DFT results

Calculations on trigonal AlMoTiN in #164 with PBEsol+DMFT yield a largest lasting magnetic moment of any d shell in the paramagnetic regime of 0.174 μB and a largest instantaneous d-shell moment m_inst of 1.774 μB.